DFT results

compound  space group  system  functional  remark  result
Cu2Se3Si  Cm, no. 8  -  v2-sregTM  -  optical reflectance for 589 nm light 31.52 %; 589 nm refractive index 3.440; extinction coefficient κ (λ = 589 nm) 0.615; 193 nm refractive index 2.308; extinction coefficient κ (λ = 193 nm) 1.893
CuMn2Se4  Fd-3m, no. 227  moments aligned ↑↑↓↓  HSE06  -  net spin moment 0.00 μB/atom
VCo2Si  Fm-3m  -  PBEsol  -  net spin moment 0.68 μB/atom
Ag3TaSSe3  R3m  -  PBEsol  -  calculated band-gap energy 1.47 eV
Ga2SeTe  P6_3mc, no. 186  -0.8% (0001) biaxial strain  r2SCAN+D3(BJ)  -  average volume per atom 27.1 A^3/atom
CuPN2  I-42d  -2.4% biaxial strain in the (001) plane  r2SCAN  -  median optical transition energy 8.453 eV; E_strained − E_unstrained 11.06 meV/atom; average in-plane normal stress (+ tensile, − compressive) -7.664 GPa
Co5Ni4Rh  P3m1, no. 156  -1.5% (0001) biaxial strain  MACE-MPA-0 (machine-learned potential)  -  E_strained − E_unstrained 7.313 meV/atom; average in-plane normal stress (+ tensile, − compressive) -7.147 GPa
wurtzite-derived N2SiZn  -  under +1.5% shear between [001] and [100]  r2SCAN  -  hole effective mass m_h* harmonically averaged over directions 1.177 mₑ; E_strained − E_unstrained 0.748 meV/atom; shear component of the stress tensor 1.545 GPa
Rb2BaZn2S4  P1  -  BLYP  doubtful: it includes the strain energy of another functional's geometry  enthalpy of formation -1.34 eV per atom
CrPRu  Pnma, no. 62  +2.4% (001) biaxial strain  HLE16  -  net spin moment 0.00 μB/atom
AgCu4Ni2Ru  R-3m, no. 166  -  r2SCAN  -  average volume per atom 12.3 A^3/atom
Al8CoNiRh6  I4/mmm, no. 139  +1.5% (001) biaxial strain  HSE06  -  average volume per atom 13.0 A^3/atom
Al3As2GaP2  Pm, no. 6  -  LAK  doubtful  hole effective mass m_h* harmonically averaged over directions 0.330 mₑ
As3GaIn3N  R3m, no. 160  P = 2 GPa  PBEsol  -  density of states within about 0.2 eV of the Fermi energy 0.137 states/eV per atom
Ni9AuSn2  P4/mmm  -  PET-OMat-S (machine-learned potential)  -  Hill shear modulus 65.37 GPa; modulus of elasticity (Hill average) 173.6 GPa; C11 223.6 GPa; C12 141.6 GPa; C13 139.0 GPa; C33 225.4 GPa
ZnSiO3  Pnma  -  HSE06  -  calculated band-gap energy 5.83 eV